{"formula": "monoclinic Mg4Zn3O7 (magnesium zinc oxide)", "sg": "C2/m", "case": "neutral zinc vacancy (V_Zn) (site 2 of 2), 56-atom cell, from the pure elements", "xc": "MACE-MPA-0 (machine-learned potential)", "defect formation energy [eV]": 1.8}
{"formula": "rhombohedral SnSi3CGe3", "sg": "R3m", "case": "neutral carbon-on-silicon antisite (C_Si), 32-atom cell, from the pure elements", "xc": "SevenNet-0 (machine-learned potential)", "defect formation energy [eV]": 1.9}
{"formula": "Cd3ZnS4", "sg": "P1", "case": "neutral Li interstitial, 32-atom cell, from the pure elements", "xc": "PBE+D3(BJ)", "defect formation energy [eV]": -0.1}
{"formula": "trigonal In5AlAs6 (indium aluminum arsenide)", "sg": "P3m1", "case": "neutral interstitial aluminum (Al_i), 36-atom cell, from the pure elements", "xc": "DFT-LDA", "defect formation energy [eV]": 2.3}
{"formula": "trigonal Pt2Si (platinum silicide)", "sg": "P31m", "case": "neutral silicon vacancy (V_Si) (site 2 of 2), 27-atom cell, Si-rich", "xc": "PET-OMAD-S (machine-learned potential)", "defect formation energy [eV]": 2.7}
{"formula": "Cd3Hg3SSe5", "sg": "P3m1", "case": "neutral S-on-Hg antisite (site 2 of 3), 36-atom cell, from the pure elements", "xc": "r2SCAN meta-GGA", "defect formation energy [eV]": 2.2}
{"formula": "tetragonal Tc2Al intermetallic", "sg": "I4/mmm", "case": "neutral technetium vacancy (V_Tc), 27-atom cell, Al-rich", "xc": "PET-OMAD-S (machine-learned potential)", "defect formation energy [eV]": 2.5}
{"formula": "FeNbO4", "sg": "Cmmm", "case": "neutral Fe-on-Nb antisite, 36-atom cell, from the pure elements", "xc": "GGA-PBE", "defect formation energy [eV]": 5.7}
{"formula": "tetragonal CoNiSi4 (cobalt nickel silicide)", "sg": "P4/mmm", "case": "neutral cobalt-on-nickel antisite (Co_Ni), 24-atom cell, from the pure elements", "xc": "GGA-PBEsol", "defect formation energy [eV]": -0.3}
{"formula": "trigonal ScCuS2 (scandium copper sulfide)", "sg": "P3m1", "case": "neutral sulfur vacancy (V_S) (3-fold site), 36-atom cell, from the pure elements", "xc": "PW91", "remark": "doubtful: it includes the strain energy of another functional's geometry", "defect formation energy [eV]": 2.8}
{"formula": "GaAlPAs", "sg": "Pmm2", "case": "neutral P vacancy (site 3 of 3), 24-atom cell, from the pure elements", "xc": "vdW-DF-cx", "remark": "doubtful: it includes the strain energy of another functional's geometry", "defect formation energy [eV]": 3.3}
{"formula": "orthorhombic Ge3Si", "sg": "Imm2", "case": "neutral silicon-on-germanium antisite (Si_Ge) (next to 2 Ge and 2 Si), 32-atom cell, Ge-rich", "xc": "GGA-PBE", "remark": "doubtful: it includes the strain energy of another functional's geometry", "defect formation energy [eV]": -0.2}